{"compound": "V_Al near the SiO2/Al0.25Ga0.75N interface on the polar faces of Al0.25Ga0.75N", "system": "0.6 Å into the Al0.25Ga0.75N from interface 1, the metal face, (0001), of Al0.25Ga0.75N against SiO2, at a site bonded to 3 N + 1 O", "method": "r²SCAN", "remark": "one site in one model; shallow levels aren't counted; the defect moves or rebonds away from this site; includes a wider rearrangement of the stack", "stable charge with the Fermi level at the VBM of Al0.25Ga0.75N [e]": 3, "stable charge with the Fermi level at the CBM of Al0.25Ga0.75N [e]": -3}
{"compound": "oxygen interstitial (O_i) in a-In-Ga-Zn-O with In:Ga:Zn = 2:1:2", "system": "where the defect of charge 0 is a peroxide species, first O coordinated to Ga at 1.88 Å and In at 2.24 Å, second to In at 2.19 and 2.24 Å", "method": "r²SCAN", "remark": "a learned potential made the glass; not checked against measurements, and a related check on crystals missed; a single hole may be bound too weakly; one site in one model; includes a lasting rearrangement of the glass; a lower form of another sort isn't counted", "effective correlation energy U [eV]": -0.51}